Compound & Space group & Case & Theory & Remark & Result \\
\hline
Mo(110) with no preadsorbed species & - & band of the wag of CH2 bonded to two Mo and N (mixed with the rock of CH3 bonded to N; one mode per cell) at the reacting site after the step NMe2* → MeN=CH2* + H* (earlier: NMe2 is adsorbed alone), cell covering 1.1 square nanometres & r2SCAN+rVV10 & not checked against measurements; the product may have lower forms & integrated IR absorption intensity per cell, polarised along the surface normal 0.0 km/mol \\
β-Si$_{3}$N$_{4}$(0001) with NH$_{2}$ and NH coverages of 6.0 and 6.0 nm⁻² & - & band of the Si-N stretch of NH bonded to Hf and Si (mixed with the twist of NH2 bonded to Hf and Si; one mode per cell) at the reacting site after the step N-H* + N-Hf(NH2)3* → (N)2Hf(NH2)2* + NH3 (earlier: HfCl4 binds at N-H and loses Cl as HCl, then NH3 replaces the grafted group's Cl with NH2, releasing HCl (three times)), cell covering 1.5 square nanometres & PBEsol & such values missed their lab check in r2SCAN+rVV10; the product may have lower forms & vibrational frequency in the harmonic approximation 865 cm-1 \\
reaction Ni(CH2CHCH2)(Cp)* → Ni(CH2CHCH)(Cp)* + H* on Al/Ni-terminated NiAl(110) precovered with 22.4 Ni per nm² & - & 0.94 nm² of surface per periodic cell & RPBE//rev-vdW-DF2 & the surface itself rearranges; may include the slab's own magnetism; the program warned about an electronic state; an adsorbate's ring lies on the surface, and has nearly left its metal; an adsorbed state may be short-lived; the layer rearranges into a higher form than its reference, and a lower one may exist; only an estimate, as no saddle converged & activation barrier relative to the adsorbed reactant 0.74 eV \\
monoclinic hafnium oxide & P2$_{1}$/c & sulfur-titanium pair (S$_{\mathrm{O}}$–Ti$_{\mathrm{Hf}}$), charge +4, at a 3-fold site of O, C1 symmetry, atom: the defect's S, with 2 O, 1 Ti and 2 Hf as neighbours & r2SCAN & - & Einstein wavenumber ν̃_E in the stiffest direction with the remaining atoms held fixed 576 cm-1; Einstein-oscillator wavenumber ν̃_E for one atom vibrating along its second-stiffest axis in an otherwise rigid lattice 514 cm-1; lowest vibrational wavenumber from the single-atom partial Hessian (all other atoms frozen) 398 cm-1 \\
α-quartz germanium dioxide & - & phosphorus-yttrium pair (P$_{\mathrm{Ge}}$–Y$_{\mathrm{Ge}}$), charge 0, atom: Y with 4 O at 2.08 to 2.20 Å, part of the defect & HSE06 ΔSCF on r2SCAN geometries & such values missed their lab check, which had only other elements & ΔE$_{B}$(Y 3d) relative to Y_Ge (q = -1) 0.96 eV \\
the reaction H2O2* → 2 OH* on Ir(111) precovered with 9.7 O per nm² & - & 1.03 nm² cell & harmonic transition-state theory on r2SCAN+rVV10//rev-vdW-DF2 & the same calculation in rev-vdW-DF2 missed its lab check on clean surfaces' barriers; the layer rearranges into a higher form than its reference, and a lower one may exist; a structure isn't fully relaxed; the search may have missed a lower arrangement of the layer & decadic logarithm of the forward rate coefficient in s⁻¹ at 200 °C 10.7; decadic logarithm of the forward rate coefficient in s⁻¹ at 300 °C 11.1; decadic logarithm of the forward rate coefficient in s⁻¹ at 400 °C 11.3; lg(k$_{rev}$/s⁻¹) at 300 °C, site-normalised, unit coverages -5.6 \\
polar orthorhombic (Pca21) Hf$_{0.5}$Zr$_{0.5}$O$_{2}$ with Lu on 6.25% of the cation sites and compensating vacancies on 1.56% of the O sites & - & (111) film with ε$_{xx}$ = ε$_{yy}$ = 0% in the film plane, one Hf$_{15}$Zr$_{15}$Lu$_{2}$O$_{63}$ SQS supercell, all polar units switched together via the tetragonal phase & r2SCAN & the same calculation in r2SCAN+rVV10 missed its lab check; probably an upper bound; real films switch at far lower fields & intrinsic switching field from the maximum slope of the energy path, forward 11.3 MV/cm; intrinsic coercive field from max. dE/dP along the path, backward switching 9.8 MV/cm \\
HfZrO$_{4}$ (HZO) & Pc & lanthanum incorporated on the zirconium sublattice, total magnetic moment 3 μB for q = +2 and 2 μB for q = +1 & r2SCAN & the same atoms are lower as another defect; the spin is unsure; one charge would lose its carrier to a band; the host also self-traps holes; such energies were too low in their lab check & vertical photoionisation energy for hole release from charge state +2 0.72 eV \\
single Hf adatom on bare CoSi2(111), ending in a Si-Co-Si trilayer & - & - & r2SCAN+rVV10 & this method missed its lab check on barriers & hopping barrier along the easiest diffusion direction 1.757 eV \\
a Si vacancy near the interface of SiO2 on 4H-SiC(1-100) & - & 5.6 Å into the 4H-SiC from interface 2, at a site bonded to 4 C & HSE06 & one site in one model; a metastable level; the defect moves or rebonds away from this site; this method missed its lab check & (0/-1) charge transition level above the a-SiO$_{2}$ VBM 4.54 eV; (0/-1) charge transition level below the CBM of amorphous SiO$_{2}$ 2.93 eV \\
gas-phase oxidative addition MoHCp(CO)2 + CH3CH2I → MoH(C2H5)CpI(CO)2 & - & - & r2SCAN-D4//ωB97X-D3(BJ) & the same calculation in ωB97M-V missed its lab check on activation energies; backside and radical paths weren't searched & singlet TS enthalpy relative to isolated reactants (T = 298 K) 6.1 kJ mol⁻¹ \\
oxygen vacancy close to the interface between amorphous SiO$_{2}$ and (-201) β-Ga$_{2}$O$_{3}$ & - & 3.8 Å into β-Ga$_{2}$O$_{3}$ from interface 2, site bonded to 3 Ga & HSE06 & one site in one model; a metastable level; this method missed its lab check & (+2/+1) charge transition level above the VBM of β-Ga$_{2}$O$_{3}$ 3.06 eV; transition level below conduction band of β-Ga2O3 (+2/+1) 1.13 eV; (+2/+1) charge transition level above the a-SiO$_{2}$ VBM 3.45 eV; (+2/+1) charge transition level below the CBM of amorphous SiO$_{2}$ 4.02 eV; (+1/0) charge transition level above the VBM of β-Ga$_{2}$O$_{3}$ 2.31 eV; transition level below conduction band of β-Ga2O3 (+1/0) 1.88 eV \\
monoclinic HfO$_{2}$(010) film with Mo(110) top and bottom electrodes and 5.6 × 10¹⁴ cm⁻² of extra oxygen & - & O atom (bonded to 1 Hf at 1.97 Å and 2 Mo at 2.03 to 2.09 Å; 3.4 Å from the defect's centre; 1.3 Å outside the electrode's outer plane) at Y on Hf's site (3.0 Å into the monoclinic HfO2(010) from the electrode's outer plane) in a stack & LAK ΔSCF on r2SCAN geometries & atoms' shifts narrowly missed their lab check; one small model of the interface; atoms move off their sites; the oxide's binding energies are probably too high & Fermi-level-referenced O 1s binding energy (calibrated with one measured line) 530.74 eV \\
ZrSiO4 & I41/amd & interstitial Br, in the lowest form on its migration path & r2SCAN & a rival form or path lies close; not checked against measurements & relaxation volume (charge state +1, electron reservoir at the VBM) 15.2 Å^3; defect relaxation volume in charge state +1 at E$_{F}$ = E$_{CBM}$ 19.7 Å^3 \\
Si$_{0.5}$Ge$_{0.5}$(100)(2×1) with two Cl per dimer (one on each atom) & - & etch step (*Ge)2SiCl2 + Cl2(g) → (*Ge)SiCl3 + *GeCl (Cl2 breaking the Si-Ge back bond; once the site has reacted with 1 Cl2), cleavage of the 2.43 Å bond of the Si initially coordinated by Cl at 2.03 and 2.09 Å and Ge at 2.37 and 2.43 Å, cell area 1.22 nm² & transition-state theory on HSE06-D3(BJ)//r2SCAN+rVV10 with a ωB97M-V cluster correction & r2SCAN+rVV10 missed its lab check on barriers; a lower path may exist; includes the strain of a crowded layer; one random arrangement of the alloy & log10 of the reaction rate per free site in s⁻¹ from the gas phase at 1 Torr and 25 °C -8.6; log10 of the reaction rate per free site in s⁻¹ from the gas phase at 1 Torr and 250 °C -4.0; log10 of the reaction rate per free site in s⁻¹ from the gas phase at 1 Torr and 600 °C -1.3; log10 of the rate constant in s⁻¹ for reaction from the adsorbed state at 25 °C -2.0; log10 of the rate constant in s⁻¹ for reaction from the adsorbed state at 250 °C 4.0 \\
zircon-type hafnium silicate & - & fluorine-fluorine pair (F$_{\mathrm{O}}$–F$_{\mathrm{O}}$), charge +1, spin 1/2, about C2 symmetry, nucleus: O with 1 Si at 1.63 Å and 2 Hf at 2.19 to 2.24 Å, 1.63 Å from the atom with the most spin, mean of 2 alike & PBEsol on HSE06 geometries & this charge is never the stable one; the sign means little, as η is near 1 & e²qQ/h for ¹⁷O -3.07 MHz \\